[GGA-PBEsol] W (space group Im-3m), uniaxial tension along [100] superimposed on a constant hydrostatic pressure of 8 GPa, other stress components relaxed, stress and strain relative to the hydrostatic state (remark: not checked against measurements): ideal tensile strength σ_ideal at the first Cauchy stress maximum = 31.6 GPa, engineering tensile strain at peak stress = 12.5 %
[GGA-PBEsol] AlN (space group P63mc), ordered alloy formed by replacing 1 out of every 6 Al atoms with Ga, wurtzite phase, neutral Al5GaN6 cell with P31m symmetry, under uniaxial tensile stress in the [0001] direction (remark: not checked against measurements; earlier instabilities weren't tested): ideal tensile strength σ_ideal at the first Cauchy stress maximum = 39.5 GPa, engineering tensile strain at peak stress = 15 %, solute-induced relative change in the host's ideal strength in tension = -3.8 %
[r²SCAN] Si (space group Fd-3m), uniaxial tension along [100] superimposed on a constant hydrostatic pressure of 8 GPa, other stress components relaxed, stress and strain relative to the hydrostatic state (remark: not checked against measurements; in r2SCAN an instability sets in before the peak): ideal tensile strength σ_ideal at the first Cauchy stress maximum = 33.7 GPa, engineering tensile strain at peak stress = 23.8 %
[r²SCAN] In (space group I4/mmm), body-centred tetragonal structure, in tension along [001], other stresses relaxed (remark: this method missed its lab check; in r2SCAN the structure is unstable, or nearly so, even before it's strained; earlier instabilities weren't tested): ideal tensile strength σ_ideal at the first Cauchy stress maximum = 4.57 GPa, σ_ideal/E = 0.423